Calculated properties

Calculations on HgCdCl$_2$Br$_2$ [P2$_1$/m] (P21/m site ordering, fraction of unlike pairs = 67%) with PET-OMAD-S+D3(BJ) (machine-learned potential) yield an energy per atom referenced to the P21/m-ordered phase with 0% unlike pairs of -0.063 meV per atom.
With LDA, we obtain for WMoO6 [P21/m] (P21/m order with 33% unlike pairs) (remark: doubtful: it includes the strain energy of another functional's geometry) an energy per atom referenced to the P21/m-ordered phase with 0% unlike pairs of -0.369 meV per atom.